DFT results

Mg2 O1 Ra1 S2 (#71) / LDA / calculated minimum vertical band gap 2.002 eV
As1 Hg2 I2 (#2), at 4 GPa / M05 / calculated minimum vertical band gap 2.888 eV